InMnNb2 (space group P4/mmm, tetragonal), -0.5% (001) biaxial strain | mTASK | electronic DOS in a window of about ±0.2 eV centered on the Fermi energy: 0.605 states/eV per atom | Fermi-surface average of vF: 4.440 10⁵ m/s
ZnRb2Cl2Br2 (space group I4/mmm, tetragonal) | r2SCAN | me*: 0.48 m_0
PtBaGe2 (space group R-3m, rhombohedral) | TM (remark: doubtful: it includes the strain energy of another functional's geometry) | formation energy: -0.73 eV/atom
B2 CoFe (space group Pm-3m) | BEEF-vdW | orbital part of the moment on the most strongly magnetic element: 0.060 μ_B
SrCa2Cu9 (space group R-3m) | WC (remark: doubtful: the average over energy may be far from the value at the Fermi level itself, and can even change the other way) | electronic DOS in a window of about ±0.4 eV centered on the Fermi energy: 0.446 states/eV per atom
SnRb2BrI3 (space group I4mm, tetragonal) | PBEsol | me*: 0.14 m_0
purple plague (AuAl2) (space group Fm-3m, cubic), biaxially strained by +2% in the (111) plane, cell otherwise fixed | LDA | electronic DOS in a window of about ±0.2 eV centered on the Fermi energy: 0.310 states/eV per atom | Fermi-surface average of vF: 10.70 10⁵ m/s | E(ε) − E(0): 11.11 meV atom⁻¹ | mean in-plane stress (negative in compression): 4.949 GPa
γ''-Ni3Nb (space group I4/mmm, tetragonal), +1.5% (001) biaxial strain | r2SCAN | lattice parameter a: 3.659 Å | c-axis lattice parameter: 7.298 Å | crystallographic density Dx: 9.142 g/cm³ | ⟨dNN⟩: 2.584 Å | shortest Ni–neighbor distance in the first coordination shell: 2.584 Å | longest Ni bond length in the first coordination shell: 2.587 Å [experiment: unstrained Ni3Nb (D022, I4/mmm): a = 3.62, c = 7.41 Å]
La4Ge2SSe (space group Cmmm, orthorhombic) | r2SCAN | electronic DOS in a window of about ±0.2 eV centered on the Fermi energy: 0.240 states/eV per atom
ZrSn2S4Te2 (space group P-3m1, trigonal), under 6 GPa pressure | LDA | mean atomic volume: 21.3 Å³ per atom
Fe2VCSn (space group P4/mmm, tetragonal) | PBEsol (remark: not the ground state) | minimum optical phonon frequency ω_min at the Γ point (imaginary modes negative): 130.1 cm⁻¹
Ta3HfSi2C6 (space group P3m1, trigonal) | PET-OMAD-S (machine-learned potential) | formation energy: 0.01 eV/atom
LaCu2NaAs2 (space group P-3m1, trigonal) | PBEsol | formation energy: -0.67 eV/atom
CdV2O6 (cadmium metavanadate) (space group P-31m, trigonal) | PBEsol | formation energy: -2.08 eV/atom
Cd3Mg2Se4Te (space group Imm2, orthorhombic) | PBEsol | mean atomic volume: 28.6 Å³ per atom
MnTa2S2Se4 (space group P3m1, trigonal), ferromagnetic configuration | r²SCAN+rVV10 (remark: doubtful: it includes the strain energy of another functional's geometry) | formation energy: -0.81 eV/atom
Cu3Ag4Co (space group Pm, monoclinic) | EAM (force field) | bulk modulus B: 120 GPa
C4H5N3Se5 (space group P-1) | r²SCAN+rVV10 (remark: doubtful: it includes the strain energy of another functional's geometry) | formation energy: 0.17 eV/atom
PtNiO3 (space group R-3, rhombohedral) | LDA | total magnetic moment per atom: 0.00 Bohr magnetons per atom
BaGe3Te4 (space group Pm), -0.75% biaxial strain in the (100) plane | TASK | me*: 0.32 m_0
Co4V4SiGe3 (space group P-43m, cubic) | PBEsol | formation energy: -0.49 eV/atom
Ag2Se (silver(I) selenide) (space group Pn-3m, cubic) | SOGGA11 | bulk modulus B: 22 GPa
In3Al3P4As2 (space group P3m1), +3% biaxial strain in the (0001) plane, other dimensions held | DD-r²SCANH | calculated E_gap: 1.66 eV
In2Pd4SmMg (space group R-3m, rhombohedral) | PBEsol | calculated E_gap: 0.00 eV